{"formula": "2H-aluminum nitride", "case": "Zn–Be complex (Zn_Al–Be_Al), charge -1, spin 1/2, about Cs symmetry, nucleus: N with 1 Be at 1.84 Å and 3 Al at 1.87 Å, 2.78 Å from the atom with the most spin", "xc": "r²SCAN on HSE06 geometries", "remark": "in a test radical the isotropic part was over 25% off the all-electron value", "isotropic part of the nitrogen-14 hyperfine tensor [MHz]": 12.4, "¹⁴N dipolar HFCC A_dip (A∥ = A_iso + 2A_dip) [MHz]": 5.15}
{"formula": "α-gallium nitride", "case": "P–Li complex (P_N–Li_Ga), charge -1, spin 1/2, about C3v symmetry, nucleus: N with 4 Ga at 1.95 to 1.96 Å, 3.4 Å from the atom with the most spin, mean of 3 alike", "xc": "PBEsol on HSE06 geometries", "isotropic part of the nitrogen-14 hyperfine tensor [MHz]": 4.26, "¹⁴N dipolar HFCC A_dip (A∥ = A_iso + 2A_dip) [MHz]": 1.71, "¹⁴N nuclear quadrupole coupling constant [MHz]": 0.25, "N↑ − N↓ in the atom's Voronoi cell [electrons]": 0.033}
{"formula": "hexagonal boron nitride", "case": "B–Al complex (B_N–Al_B), at the measured lattice, charge +1, spin 1/2, about Cs symmetry, nucleus: N with 3 B at 1.45 Å, 3.13 Å from the atom with the most spin", "xc": "r²SCAN on HSE06 geometries", "remark": "in a test radical the isotropic part was over 25% off the all-electron value", "isotropic part of the nitrogen-14 hyperfine tensor [MHz]": 2.99, "¹⁴N dipolar HFCC A_dip (A∥ = A_iso + 2A_dip) [MHz]": 0.93}
{"formula": "beta-silicon nitride", "case": "substitutional Re impurity at the Si site, charge +2, spin 1/2, about Cs symmetry, nucleus: N with 2 Si at 1.78 to 1.80 Å and 1 Re at 1.84 Å, 1.84 Å from the atom with the most spin, mean of 2 alike", "xc": "r²SCAN on HSE06 geometries", "remark": "in a test radical the isotropic part was over 25% off the all-electron value", "isotropic part of the nitrogen-14 hyperfine tensor [MHz]": -2.38, "¹⁴N dipolar HFCC A_dip (A∥ = A_iso + 2A_dip) [MHz]": 1.88}